First-principles data

Q: What does r²SCAN+SOC give for Au4In7Cu in P-43m?
A: The E_f is -0.2 eV/atom.

Task: estimate the HSE06 result for ZrPt₈ in I4/mmm.
Answer: E_f -0.6 eV/atom

Task: estimate the SevenNet-0 (machine-learned potential) result for BaPtSn₂Si in I4mm.
Answer: E_f -0.7 eV/atom

Task: estimate the PET-OMAD-S (machine-learned potential) result for ScTi₂B₄ in Immm.
Answer: E_f -0.9 eV/atom